Calculated properties

Compound & Symmetry & Case & Functional & Remark & Result \\
\hline
AuBiTe & P213 & (001) surface, 10.3 Å film & GGA-PBEsol & - & surface energy 0.4 J/m² \\
cubic OsYRa2O6 & Fm-3m & substitutional potassium on the radium site (K_Ra), on 1 of 8 sublattice sites & r2SCAN meta-GGA & not the ground state; doubtful & substitution energy 2.9 eV \\
BeZn2TeSe2 & Cm & - & GLLB-SC & - & hole mass (harmonic mean over directions) 0.332 m_e \\
(100)-oriented tetragonal CuYBC surface & P4/nmm & 7.1 Å thick & r²SCAN+rVV10 & - & work function 3.5 eV \\
rhombohedral Cr2ZnGeO6 & R3 & substitutional gallium on the germanium site (Ga_Ge), on 1 of 4 sublattice sites & GGA-PBEsol & - & net spin moment of the cell 23 μB; largest spin moment on one atom 2.477 μB \\
MgYAu4Zn2 & - & (11-20) film, about 9 Å thick, with Cu for the outermost Au & HISS & - & calculated band gap 0.0 eV \\
rhombohedral NbRb3Se3Te & R3m & neutral tellurium-on-selenium antisite defect (Te_Se), periodic cell with 32 atoms & GGA-PBEsol & - & calculated widest gap near the Fermi level 1.620 eV; calculated gap between filled and empty levels 1.620 eV \\
tetragonal Bi8Rh3Y4 & P-4m2 & neutral rhodium-on-bismuth antisite defect (Rh_Bi) (site 3 of 4), periodic cell with 30 atoms & r2SCAN meta-GGA & - & largest shift of a host atom 0.682 Å \\
KTcCl3 & Cc & - & HSE06 hybrid DFT & - & calculated widest gap near the Fermi level 3.378 eV; calculated gap between filled and empty levels 3.378 eV \\
Mg4Cd6Se3STe6 & C2 & - & HSE06 hybrid DFT & - & density 4.742 g/cm³; mean distance to the nearest neighbour 2.707 Å; lattice constant a 6.334 Å; lattice constant b 31.53 Å; lattice constant c 6.334 Å; β of the conventional cell 90.01 ° \\
orthorhombic sodium niobate & Pmc21 & neutral oxygen vacancy (V_O) (site 2 of 4), periodic cell with 40 atoms & DD-r²SCANH & - & calculated gap between filled and empty levels 0.000 eV; largest spin moment on one atom 0.000 μB \\
Hf2TiSe6 & P-31m & sheet, 1 layer & MS1 & doubtful: it includes the strain energy of another functional's geometry & energy of formation -1.3 eV per atom \\
(11-20)-oriented rhombohedral BiSr2I surface & R-3m & 9.7 Å thick & r2SCAN meta-GGA & - & calculated band gap 1.1 eV \\
La2Se3 & R-3c & - & GGA-PBEsol & - & volume 32 Å³ per atom \\
hexagonal Al3Ni2CoZr3 & P-62m & - & r²SCAN+rVV10 & - & energy of formation -0.6 eV per atom \\
trigonal Al3Pt2Y & P-3m1 & - & HSE06 hybrid DFT & doubtful & density of states within about 0.4 eV of the Fermi level 0.302 states/eV per atom \\
orthorhombic aluminum oxychloride & Pca21 & nanosheet, 2-layer-thick film & r²SCAN+D3(BJ) & - & ionization potential 8.4 eV \\
orthorhombic GaBiO3 & Pnma & - & N12-SX & - & calculated smallest direct gap 4.559 eV; hole mass (harmonic mean over directions) 1.236 m_e \\
tetragonal Cu3AgSr2Sb4 & P-4m2 & neutral copper-on-antimony antisite defect (Cu_Sb) (site 3 of 3), 40-atom cell, μ_i = μ_i(pure element) & r2SCAN meta-GGA & - & defect formation energy 2.0 eV \\
ZrZnInAl & Pmmm & Li substituting for Zn, 1 in 8 & GGA-PBEsol & - & substitution energy 0.0 eV \\
(10-10)-oriented trigonal Cu4Pd7Ti surface & P-3m1 & 3.7 Å thick & r2SCAN meta-GGA & - & mean distance to the nearest neighbour 2.469 Å; distance between the film's outermost nuclei 2.426 Å; shortest distance between two atoms 2.405 Å \\
CuI & P-3m1 & Te substituting for I, 1 in 18 & r²SCAN+D3(BJ) & - & lattice constant a 4.095 Å; lattice constant c 7.196 Å; mean distance from the doped site to its 4 nearest neighbours 2.541 Å; change in volume per atom -0.145 % \\
LaNi6Ge4 & P-6m2 & - & SOGGA & - & density of states within about 0.4 eV of the Fermi level 0.589 states/eV per atom \\
cubic Ba2PoMnO6 & Fm-3m & neutral manganese-on-polonium antisite defect (Mn_Po), periodic cell with 40 atoms & r2SCAN meta-GGA & not the ground state; doubtful: the moment doesn't fit the electron count, so bands are partly filled on this k-mesh & net spin moment of the cell 15.44 μB; largest spin moment on one atom 3.086 μB \\